At the HISS level, a Si vacancy near the SiO<sub>2</sub>/Si(111) interface (1.5 Å from interface 2 into the Si, bonded to 4 Si atoms) (remark: one site in one model; shallow levels aren't counted; the defect moves or rebonds away from this site; includes a wider rearrangement of the stack; the carrier is trapped on other atoms nearby) shows a stable charge with the Fermi level at the VBM of Si of 1 e and a stable charge with the Fermi level at the CBM of Si of -1 e.
At the HSE06 level, a Si dangling bond (backed by two Si and one O) with added S near the interface of HfO2/SiO2 on Si(001) (0.6 Å into the Si from interface 1, the upper (001) face of Si against SiO2) (remark: one site in one model; shallow levels aren't counted; a lower structure may be missing; the passivant also bonds to other atoms; its rebonding leaves an atom further out short of a bond) shows a stable charge with the Fermi level at the VBM of Si of 0.00 e and a stable charge with the Fermi level at the CBM of Si of -1 e.
According to HSE06, a Si vacancy near the interface of HfO2 on Si(001) (3.1 Å into the Si from interface 1, the upper (001) face of Si against HfO2) (remark: one site in one model; shallow levels aren't counted; includes a wider rearrangement of the stack; the carrier is trapped on other atoms nearby; its rebonding leaves an atom further out short of a bond) has a stable charge with the Fermi level at the VBM of Si of 2 e and a stable charge with the Fermi level at the CBM of Si of -2 e.
At the HISS level, interstitial H near the interface of ZrO2/SiO2 on Si(001) (2.0 Å into the amorphous ZrO2 from interface 3, the second interface of SiO2 with ZrO2, bonded to 1 O at charge +1, bonded to 2 Zr at charge -1) (remark: one site in one model; shallow levels aren't counted; its depth differs with its charge) shows a stable charge with the Fermi level at the VBM of Si of 1 e and a stable charge with the Fermi level at the CBM of Si of -1 e.
At the HSE06 level, H interstitial close to the Si(111)/Si<sub>3</sub>N<sub>4</sub> interface (depth of 0.1 Å in amorphous Si<sub>3</sub>N<sub>4</sub> from interface 2, 1 N neighbor(s) in charge state +1, 1 Si neighbor(s) in charge state -1) (remark: one site in one model; shallow levels aren't counted) shows a stable charge with the Fermi level at the VBM of Si of 1 e and a stable charge with the Fermi level at the CBM of Si of -1 e.
At the TASK level, a Si dangling bond (backed by three Si, a centre of the Pb family) with added O near the interface of Si4O5N2 on Si(001) (0.9 Å into the Si from interface 1) (remark: one site in one model; shallow levels aren't counted; a lower structure may be missing; the passivant also bonds to other atoms; its rebonding leaves an atom further out short of a bond) shows a stable charge with the Fermi level at the VBM of Si of 0.00 e and a stable charge with the Fermi level at the CBM of Si of -1 e.